| crystal | system | functional | remark | open-shell broken-symmetry singlet energy relative to the triplet [kJ/mol] |
|---|---|---|---|---|
| gaseous MoHCl3(PMe3)2 | - | r2SCAN-D4//PBE0-D3(BJ) | - | 27.7 |
| gaseous MoHF3 | - | r2SCAN-D4//PBE0-D3(BJ) | - | 41.6 |
| gaseous NiCl2 | - | ωB97M-V//PBE0-D3(BJ) | - | 66.2 |
| gaseous Ni(hfac)2 | hfac: hexafluoroacetylacetonato | ωB97M(2)//PBE0-D3(BJ) | a ground state's spin is unsure | -34.7 |
| gaseous ZrCl2 | - | ωB97M-V//PBE0-D3(BJ) | a ground state's spin is unsure | 8.9 |
| gaseous TaH3 | - | r2SCAN-D4//PBE0-D3(BJ) | spin-orbit coupling is treated only roughly | 14.6 |
| gaseous WBr4 | - | ωB97M-V//PBE0-D3(BJ) | - | 29.6 |
| gaseous CH2 | - | PBE0-D3(BJ) | - | 34.4 |
| gaseous NiHF | - | r2SCAN-D4//PBE0-D3(BJ) | - | 57.4 |
| gaseous WHBr3 | - | r2SCAN-D4//PBE0-D3(BJ) | - | 33.4 |
| gaseous NiCl2(tmeda) | tmeda: tetramethylethylenediamine | ωB97M-V//PBE0-D3(BJ) | - | 70.3 |
| gaseous Bi(OH) | - | r2SCAN-D4//PBE0-D3(BJ) | - | 26.3 |